Q: What does r2SCAN give for trigonal Ni2GeTe (P3m1, trigonal)?
A: The E_form is -0.23 eV/atom.

Q: What does r²SCAN+rVV10 give for tetragonal Ta6RhSe2 (I4/mmm, tetragonal)?
A: The E_form is -0.44 eV/atom.